First-principles data

Task: estimate the ωB97X-D3(BJ) result for the reactant adduct of the vapor-phase abstraction step Nb(CH3)3Cl2 + OH → Nb(CH2)(CH3)2Cl2 + H2O (doublet).
Answer: net unpaired spin population on the atoms from the first reactant 0.47